Ba4P2O (Cmce) by r2SCAN and r2SCAN+rVV10 (remark: has imaginary modes) -> electronic part of the relative permittivity (εel) 7.06, refraction index 2.66, birefringence δ 0.180, normal-incidence reflectance below the band gap 0.205, αel 35.1 Å³ per formula unit, maximum polar-mode LO frequency ωLO 397 1/cm